Computed values

RPA@r2SCAN run on CdCoO2 [P4/mmm] (remark: doubtful: it includes the strain energy of another functional's geometry) finished: energy relative to the composition-weighted average of CdO and CoO in their Fm3̄m forms = 140.4 meV atom⁻¹